With PBEsol on r2SCAN+rVV10 geometries, we obtain for an O-site vacancy at the (010)-plane 180° domain wall in Pca2₁ orthorhombic Hf$_{0.5}$Zr$_{0.5}$O$_2$ (with the tetragonal pattern kept and the polar layers in register, cations ordered in planes that alternate along c, at -2% biaxial strain across the polar axis, charge 0, defect at (0.25, 0.75, 0.25) of the non-polar parent's cell, 3-fold O site, one defect per 53 Å² of wall) (remark: not checked against measurements) a defect binding energy at the domain wall, where positive values favor binding of 0.095 eV and an absolute value of the defect energy difference between the two domains of 0.008 eV.

With PBEsol on r2SCAN+rVV10 geometries, we obtain for Nb dopant on the Hf site at the 180° (100) domain wall in orthorhombic Pca2_1 HfO$_2$ (with the tetragonal pattern reversed and the polar layers in register, charge +1, defect at (0, 0, 0) of the non-polar parent's cell, one defect per 51 Å² of wall) (remark: not checked against measurements; uncorrected for its images' field, which can attract the wall) a defect binding energy at the domain wall, where positive values favor binding of 0.094 eV and an absolute value of the defect energy difference between the two domains of 0.002 eV.

Calculations on the Ba_Pb defect at a head-to-tail 90° (101) domain wall in tetragonal PbTiO$_3$ (charge 0, defect at (0, 0, 0) of the non-polar parent's cell, one defect per 89 Å² of wall) with PBEsol on r2SCAN+rVV10 geometries (remark: not checked against measurements) yield a defect binding energy at the domain wall, where positive values favor binding of 0.067 eV and an absolute value of the defect energy difference between the two domains of 0.001 eV.